First-principles data

Calculations on the recoil ejection of O from the surface of β-Ga2O3(010) (clean, reconstructed surface) (1.37 nm² cell at 0 K, topmost O with 2 O-Ga bonds to the surface, kick at 25° from the outward normal and a random open azimuth) with r2SCAN yield a mean length of its O-Ga bonds to the surface (before the kick) of 1.83 Å, a Bader charge of the kicked O (before the kick) of -1.18 e and a mean Bader charge of the Ga bonded to it (before the kick) of 1.87 e.